First-principles data

Co2Ni3 (C2/m) was studied in DFT (r2SCAN), where its density equals 9.203 g/cm³, its mean distance to the nearest neighbour equals 2.440 Å, its lattice constant a equals 7.646 Å, its lattice constant b equals 3.534 Å, its lattice constant c equals 5.390 Å and its β of the conventional cell equals 133.2 °. Experiment gives Co0.4Ni0.6 (alloy, Fm-3m) a density of 9 g/cm³ (film, electrodeposited).

Mg2AgGaSe2S2 (Fmm2) was studied in hybrid DFT (HSE06), where its density equals 3.905 g/cm³, its mean distance to the nearest neighbour equals 2.400 Å, its lattice constant a equals 8.294 Å, its lattice constant b equals 8.309 Å, its lattice constant c equals 11.06 Å and its mean distance from S to its 4 nearest neighbours equals 2.452 Å.

LaSn2O6 (I-42m) was studied in DFT (r2SCAN), where its density equals 6.064 g/cm³, its mean distance to the nearest neighbour equals 2.088 Å, its lattice constant a equals 5.613 Å, its lattice constant c equals 8.211 Å and its mean distance from Sn to its 6 nearest neighbours equals 2.045 Å.

ZnHgBa4Cu2O8 (I4/mmm) was studied in DFT (r2SCAN), where its density equals 6.209 g/cm³, its mean distance to the nearest neighbour equals 2.111 Å, its lattice constant a equals 5.493 Å, its lattice constant c equals 18.97 Å, its mean distance from Hg to its 2 nearest neighbours equals 1.995 Å and its mean distance from Zn to its 2 nearest neighbours equals 1.762 Å.

Within DFT (r2SCAN), TlIn2N3O6 (C2) is found to have a density of 4.987 g/cm³, a mean distance to the nearest neighbour of 1.634 Å, a lattice constant a of 9.487 Å, a lattice constant b of 5.564 Å, a lattice constant c of 7.218 Å and a β of the conventional cell of 90.53 °.

Within DFT (r2SCAN), Ba6Se5 (C2/m) is found to have a density of 4.607 g/cm³, a mean distance to the nearest neighbour of 3.305 Å, a lattice constant a of 8.134 Å, a lattice constant b of 14.08 Å, a lattice constant c of 8.135 Å and a β of the conventional cell of 109.5 °.

Within hybrid DFT (HSE06), Ta3NbO8F4 (Pmm2) is found to have a density of 5.764 g/cm³, a mean distance to the nearest neighbour of 1.934 Å, a lattice constant a of 5.614 Å, a lattice constant b of 7.639 Å, a lattice constant c of 5.641 Å and a mean distance from Ta to its 6 nearest neighbours of 1.966 Å.

Rb2ScAlF4Cl4 (I4/mmm) was studied in DFT (r2SCAN), where its density equals 3.023 g/cm³, its mean distance to the nearest neighbour equals 2.272 Å, its lattice constant a equals 5.475 Å, its lattice constant c equals 16.88 Å, its mean distance from Sc to its 4 nearest neighbours equals 2.050 Å and its mean distance from Al to its 4 nearest neighbours equals 1.821 Å.

Within DFT (r2SCAN), Ca4IrRh2PtSi4 (Pm) is found to have a density of 6.053 g/cm³, a mean distance to the nearest neighbour of 2.634 Å, a lattice constant a of 7.136 Å, a lattice constant b of 4.078 Å, a lattice constant c of 8.161 Å and a β of the conventional cell of 90.02 °.

Ba3SrIn2Ga2O10 (P1) was studied in DFT-PBEsol, where its density equals 6.186 g/cm³, its mean distance to the nearest neighbour equals 2.101 Å, its lattice constant a equals 5.870 Å, its lattice constant b equals 6.097 Å, its lattice constant c equals 8.778 Å and its mean distance from Ba to its 9 nearest neighbours equals 2.874 Å.

Within hybrid DFT (HSE06), Be2MgZn5S8 (Amm2) is found to have a density of 3.483 g/cm³, a mean distance to the nearest neighbour of 2.209 Å, a lattice constant a of 7.542 Å, a lattice constant b of 7.537 Å, a lattice constant c of 10.50 Å and a mean distance from Zn to its 4 nearest neighbours of 2.347 Å.

Zn2CdO3 (Cmc2_1) was studied in DFT (r2SCAN), where its density equals 6.152 g/cm³, its mean distance to the nearest neighbour equals 2.005 Å, its lattice constant a equals 10.12 Å, its lattice constant b equals 5.832 Å, its lattice constant c equals 5.327 Å and its mean distance from Zn to its 4 nearest neighbours equals 1.971 Å.

Zr5TaRu8Al2 (P2/m) was studied in DFT (r2SCAN), where its density equals 9.632 g/cm³, its mean distance to the nearest neighbour equals 2.709 Å, its lattice constant a equals 7.804 Å, its lattice constant b equals 4.501 Å, its lattice constant c equals 7.807 Å and its β of the conventional cell equals 109.5 °.

ZnGa2Te4 (I-42m) was studied in DFT-PBEsol, where its density equals 5.756 g/cm³, its mean distance to the nearest neighbour equals 2.638 Å, its lattice constant a equals 5.886 Å, its lattice constant c equals 11.91 Å and its mean distance from Te to its 3 nearest neighbours equals 2.641 Å. Measurements on ZnGa2Te4 (phase not stated) find a density of 5.674 g/cm³ (X-ray density).

Within DFT-PBEsol, MnAgIn2SeS3 (Cm) is found to have a density of 4.846 g/cm³, a mean distance to the nearest neighbour of 2.423 Å, a lattice constant a of 8.357 Å, a lattice constant b of 8.215 Å, a lattice constant c of 7.017 Å and a β of the conventional cell of 126.1 °.

Within DFT-PBEsol, Zn2Al3GaSe8 (R-3m) is found to have a density of 5.121 g/cm³, a mean distance to the nearest neighbour of 2.479 Å, a lattice constant a of 7.479 Å, a lattice constant c of 18.34 Å, a mean distance from Ga to its 6 nearest neighbours of 2.576 Å and a mean distance from Al to its 6 nearest neighbours of 2.550 Å.

V2IrCo2 (P4/mbm) was studied in DFT (r2SCAN), where its density equals 11.38 g/cm³, its mean distance to the nearest neighbour equals 2.365 Å, its lattice constant a equals 6.582 Å, its lattice constant c equals 2.776 Å and its mean distance from V to its 6 nearest neighbours equals 2.400 Å.

TiSb3P (Pm) was studied in DFT-PBEsol, where its density equals 6.333 g/cm³, its mean distance to the nearest neighbour equals 2.631 Å, its lattice constant a equals 6.095 Å, its lattice constant b equals 3.227 Å, its lattice constant c equals 6.421 Å and its β of the conventional cell equals 112.8 °.

Within DFT (r2SCAN), La4PSe2S (I4/mmm) is found to have a density of 5.844 g/cm³, a mean distance to the nearest neighbour of 3.001 Å, a lattice constant a of 6.041 Å, a lattice constant c of 12.09 Å, a mean distance from Se to its 6 nearest neighbours of 3.022 Å and a mean distance from S to its 6 nearest neighbours of 3.040 Å.

Within DFT (r2SCAN), Sc4CSeS2 (Cmmm) is found to have a density of 4.073 g/cm³, a mean distance to the nearest neighbour of 2.453 Å, a lattice constant a of 7.398 Å, a lattice constant b of 10.31 Å, a lattice constant c of 3.582 Å and a mean distance from Se to its 6 nearest neighbours of 2.817 Å.

Al6As5N (P31m) was studied in DFT (r2SCAN), where its density equals 3.786 g/cm³, its mean distance to the nearest neighbour equals 2.223 Å, its lattice constant a equals 6.658 Å, its lattice constant c equals 6.289 Å, its mean distance from N to its 4 nearest neighbours equals 1.959 Å and its mean distance from As to its 4 nearest neighbours equals 2.452 Å.

IrPt3B8 (Fmm2) was studied in DFT (r2SCAN), where its density equals 12.08 g/cm³, its mean distance to the nearest neighbour equals 1.915 Å, its lattice constant a equals 6.221 Å, its lattice constant b equals 9.450 Å, its lattice constant c equals 8.080 Å and its mean distance from Ir to its 8 nearest neighbours equals 2.224 Å.

Within DFT-PBEsol, Sr4Ir2CoPt (Pm) is found to have a density of 6.582 g/cm³, a mean distance to the nearest neighbour of 2.740 Å, a mean distance from Pt to its 3 nearest neighbours of 2.542 Å and a mean distance from Co to its 3 nearest neighbours of 2.359 Å.

TaVIrCo2 (Cmmm) was studied in DFT (r2SCAN), where its density equals 13.85 g/cm³, its mean distance to the nearest neighbour equals 2.396 Å, its lattice constant a equals 9.321 Å, its lattice constant b equals 9.583 Å, its lattice constant c equals 2.911 Å and its mean distance from Ta to its 6 nearest neighbours equals 2.514 Å.

Within DFT (r2SCAN), Ru2In3Pb (Fmmm) is found to have a density of 9.660 g/cm³, a mean distance to the nearest neighbour of 2.762 Å, a lattice constant a of 6.176 Å, a lattice constant b of 9.155 Å, a lattice constant c of 9.166 Å and a mean distance from In to its 10 nearest neighbours of 3.018 Å.

Cs2AcBiTe4 (P2/m) was studied in DFT (r2SCAN), where its density equals 5.684 g/cm³, its mean distance to the nearest neighbour equals 3.393 Å, its lattice constant a equals 8.270 Å, its lattice constant b equals 4.780 Å, its lattice constant c equals 9.377 Å and its β of the conventional cell equals 107.2 °.

Within rev-vdW-DF2, HfSn2S2Te4 (Cm) is found to have a density of 6.292 g/cm³, a mean distance to the nearest neighbour of 2.748 Å, a lattice constant a of 13.63 Å, a lattice constant b of 3.884 Å, a lattice constant c of 10.09 Å and a β of the conventional cell of 101.8 °.

TiV3C2As2 (Cm) was studied in DFT (r2SCAN), where its density equals 6.422 g/cm³, its mean distance to the nearest neighbour equals 2.196 Å and its mean distance from As to its 6 nearest neighbours equals 2.549 Å.

InGa4BAs6 (Pm) was studied in DFT (r2SCAN), where its density equals 5.363 g/cm³, its mean distance to the nearest neighbour equals 2.343 Å, its lattice constant a equals 6.876 Å, its lattice constant b equals 3.958 Å, its lattice constant c equals 9.716 Å and its β of the conventional cell equals 90.13 °.

Al5Ga3P4As4 (P1) was studied in DFT-PBEsol, where its density equals 4.610 g/cm³, its mean distance to the nearest neighbour equals 2.542 Å, its lattice constant a equals 6.964 Å, its lattice constant b equals 7.018 Å, its lattice constant c equals 7.275 Å and its mean distance from Al to its 6 nearest neighbours equals 2.582 Å.

Within DFT (r2SCAN), Sn6Se2S3 (C2) is found to have a density of 5.578 g/cm³, a mean distance to the nearest neighbour of 2.707 Å, a lattice constant a of 7.168 Å, a lattice constant b of 12.97 Å, a lattice constant c of 6.718 Å and a β of the conventional cell of 112.9 °.

Within DFT-PBEsol, YNiAs (Cmcm) is found to have a density of 6.973 g/cm³, a mean distance to the nearest neighbour of 2.540 Å, a lattice constant a of 4.002 Å, a lattice constant b of 6.945 Å, a lattice constant c of 7.626 Å and a mean distance from Ni to its 12 nearest neighbours of 3.046 Å.